First-principles data

compound & space group & case & functional & remark & substitution energy [eV] \\
\hline
omeiite (OsAs$_{2}$) & Pnnm, No. 58 & carbon at the arsenic position, 1 in 16 & GGA-PBEsol & - & 3.88 \\
rhombohedral AlBiO$_{3}$ & - & cadmium at the aluminum position, 1 in 8 & SevenNet-0+D3(BJ) (machine-learned potential) & - & 6.59 \\
trigonal SnSi$_{3}$ & P3m1, No. 156 & bismuth at the tin position, 1 in 9 & r2SCAN+rVV10 & doubtful: it includes the strain energy of another functional's geometry & 1.13 \\
orthorhombic WNbCN & Pmm2, No. 25 & hafnium at the tungsten position, under -4.5% of biaxial strain in the (010) plane (on the ordered crystal's own axes), 1 in 8 & GGA-PBE & doubtful: it includes the strain energy of another functional's geometry & -0.85 \\
monoclinic Al$_{2}$In$_{2}$N$_{3}$P & Cm, No. 8 & carbon at the nitrogen position (next to 2 Al), 1 in 12 & MACE-MPA-0 (machine-learned potential) & - & 2.31 \\
cubic BiAg$_{3}$ & Pm$\bar{3}$m, No. 221 & lead at the bismuth position, 1 in 8 & TPSS & doubtful: it includes the strain energy of another functional's geometry & 0.07 \\
rhombohedral SnPbSSe & R3m, No. 160 & bismuth at the lead position, 1 in 7 & GGA-PBEsol & - & 0.80 \\
MgIn2S4 & I41/amd & Si substituting for In, 1 in 8 & GGA-PBEsol & - & 1.11 \\
rhombohedral ZnMgO$_{2}$ & R$\bar{3}$m, No. 166 & indium at the zinc position, under +1% of biaxial strain in the (0001) plane ({111} on the underlying cubic axes), 1 in 7 & MACE-MPA-0 (machine-learned potential) & - & 1.09 \\
orthorhombic CuCdGe & Ima2, No. 46 & bismuth at the germanium position, 1 in 8 & SevenNet-l3i5 (machine-learned potential) & - & 0.07 \\
C15 LuFe2 & Fd-3m & Ru substituting for Fe, 1 in 16 & PET-OMat-S (machine-learned potential) & - & -0.48 \\
orthorhombic AlBN$_{2}$ & Pmc2$_{1}$, No. 26 & zinc at the boron position, 1 in 16 & BLYP & doubtful: it includes the strain energy of another functional's geometry & 3.44 \\